First-principles data

AlGaSc<sub>2</sub> in Fm-3m by r2SCAN+rVV10 -> formation energy -0.54 eV per atom
InRb<sub>3</sub>As<sub>2</sub> in Ibam by r2SCAN+rVV10 -> formation energy -0.59 eV per atom
Ta<sub>7</sub>Ca<sub>6</sub>N<sub>14</sub> in P-1 by r²SCAN -> formation energy -1.42 eV per atom
LaSi2 in P42/mmc by r²SCAN -> formation energy -0.69 eV per atom; vs experiment: LaSi2 (I41/amd): formation enthalpy = -183 kJ/mol (298 K)